* melt-quenched amorphous InGaZnO$_{4}$ (quench rate 3 K/ps), O atom (bonded to 2 Ga and 1 Zn; 2.56 Å from the defect) at interstitial H (charge +1; as a hydroxyl; nearest metals Ga at 2.3 Å, Ga at 2.7 Å, In at 2.8 Å, Zn at 2.9 Å and In at 3.0 Å): HSE06 on r2SCAN geometries (remark: such values missed their lab check; a learned potential made the glass; includes a lasting rearrangement of the glass) oxygen-17 quadrupolar coupling C_Q 4.77 MHz